{"formula": "ScGe", "sg": "Immm", "xc": "DFT (r2SCAN)", "Drude plasma frequency [eV]": 3.05, "vF,rms [×10⁵ m/s]": 3.59, "ρ0λ product [×10⁻¹⁶ Ω m²]": 19.9, "smallest intraband plasma frequency [eV]": 2.15, "maximum plasma frequency [eV]": 3.77, "resistivity scaling figure of merit ρλ for the best axis [×10⁻¹⁶ Ω m²]": 13.2}